DFT results

At the r2SCAN+rVV10 level, LiLuI2Br2 (space group P2/c) shows a mass density of 5.06 g/cm3 and a cohesive energy (E_coh) of 3.69 eV per atom.
According to GGA-PBE, disilver telluride (space group P63/mmc) has a mass density of 2.51 g/cm3, an E_hull (compound itself excluded from the hull) of 145 meV atom⁻¹ and a cohesive energy (E_coh) of 2.40 eV per atom. In the lab, Ag2Te (P21/c) shows a cohesive energy of 2.82 eV per atom (heats of formation). In the lab, Ag2Te (hessite, P21/c) shows a density of 8.5 g/cm³.
At the r²SCAN level, Fe3CoSi2 (space group P-3m1) shows a mass density of 7.40 g/cm3, an E_hull (compound itself excluded from the hull) of 34 meV atom⁻¹, a cohesive energy (E_coh) of 4.95 eV per atom and a density of states at the Fermi level of 0.47 per eV per atom.
According to GGA-PBE, CaGa2Al2 (space group I4/mmm) has a mass density of 3.84 g/cm3, an E_hull (compound itself excluded from the hull) of -27 meV atom⁻¹, a cohesive energy (E_coh) of 3.14 eV per atom and a density of states at the Fermi level of 0.35 per eV per atom.
According to r2SCANh, CaCuO2Br (space group I4mm) has a mass density of 4.23 g/cm3.
At the GGA-PBE level, LiMgNi6C2 (space group Fm-3m) shows a mass density of 6.22 g/cm3, an E_hull (compound itself excluded from the hull) of -16 meV atom⁻¹, a cohesive energy (E_coh) of 4.83 eV per atom and a density of states at the Fermi level of 0.73 per eV per atom.
At the r²SCAN level, YCu4Sn (space group F-43m) shows a mass density of 8.15 g/cm3, an E_hull (compound itself excluded from the hull) of 139 meV atom⁻¹, a cohesive energy (E_coh) of 4.02 eV per atom and a density of states at the Fermi level of 0.58 per eV per atom.
According to r²SCAN, Ba3Pb2Al2O10 (space group P-3m1) has a mass density of 5.81 g/cm3, an E_hull (compound itself excluded from the hull) of 130 meV atom⁻¹ and a cohesive energy (E_coh) of 5.15 eV per atom.
According to r²SCAN, BaAl2O4 (space group P-62c) has a mass density of 4.07 g/cm3 and a cohesive energy (E_coh) of 6.27 eV per atom. Experimentally, BaAl2O4 (P63) has a density of 3.99 g/cm³.
According to GGA-PBE, SiB2O5 (space group C2) has a mass density of 1.16 g/cm3, an E_hull (compound itself excluded from the hull) of 7 meV atom⁻¹ and a cohesive energy (E_coh) of 6.60 eV per atom.
At the GGA-PBE level, Sr2MgUO6 (space group I4/m) shows a mass density of 6.27 g/cm3, an E_hull (compound itself excluded from the hull) of 33 meV atom⁻¹ and a cohesive energy (E_coh) of 6.01 eV per atom.
According to r2SCAN+U, ZnV2O4 (space group I41/a) has a mass density of 5.16 g/cm3 and an E_hull (compound itself excluded from the hull) of -50 meV atom⁻¹. In the lab, ZnV2O4 (spinel, Fd-3m) shows a density of 5.16 g/cm³ (X-ray density).